Computed values

t-phase Hf<sub>0.5</sub>Zr<sub>0.5</sub>O<sub>2</sub> (space group P42/nmc) with 3.12 cation% Sr and 3.12 cation% W, cell and ions relaxed to zero stress, single Hf<sub>15</sub>Zr<sub>15</sub>SrWO<sub>64</sub> SQS cell / r2SCAN+rVV10 / mean Z* of Sr: 2.57 e / mean Z* of Hf: 5.33 e / mean Z* of Zr: 5.39 e / mean Z* of W: 6.17 e / mean Z* of O: -2.65 e